First-principles data

- Ca-Y-Zn compound Ca5YZn6 (Cmmm): DFT-r2SCAN ħω_p 4.67 eV, root-mean-square Fermi velocity 5.80 ×10⁵ m/s, λ × ρ0 14.1 ×10⁻¹⁶ Ω m², smallest principal plasma frequency 4.36 eV, largest principal plasma frequency 4.89 eV, product of bulk resistivity and mean free path (ρ0λ) along the optimal axis 13.1 ×10⁻¹⁶ Ω m²
- La4NiRh (P21/m): DFT-r2SCAN ħω_p 3.09 eV, root-mean-square Fermi velocity 3.11 ×10⁵ m/s, λ × ρ0 17.3 ×10⁻¹⁶ Ω m², smallest principal plasma frequency 2.66 eV, largest principal plasma frequency 3.51 eV, product of bulk resistivity and mean free path (ρ0λ) along the optimal axis 13.8 ×10⁻¹⁶ Ω m²
- La3Fe7Al2 (R-3m): DFT-r2SCAN ħω_p 1.63 eV, root-mean-square Fermi velocity 1.59 ×10⁵ m/s, λ × ρ0 32.4 ×10⁻¹⁶ Ω m², smallest principal plasma frequency 1.60 eV, largest principal plasma frequency 1.70 eV, product of bulk resistivity and mean free path (ρ0λ) along the optimal axis 30.6 ×10⁻¹⁶ Ω m²
- SmIrIn (P-62m): DFT-r2SCAN ħω_p 3.21 eV, root-mean-square Fermi velocity 3.53 ×10⁵ m/s, λ × ρ0 18.5 ×10⁻¹⁶ Ω m², smallest principal plasma frequency 2.62 eV, largest principal plasma frequency 4.14 eV, product of bulk resistivity and mean free path (ρ0λ) along the optimal axis 11.2 ×10⁻¹⁶ Ω m²